We ran SevenNet-l3i5 (machine-learned potential) on Al₃CuTa₄ (space group P3m1) and found that its second-order elastic constant C44 is 31.09 GPa and its Poisson's ratio (Hill) is 0.450.

When AlCd₂LiSe₄ (space group I-42m) is calculated with PET-MAD-S 1.6 (machine-learned potential), the lowest zone-centre optic mode frequency (negative when imaginary) is 57.62 1/cm.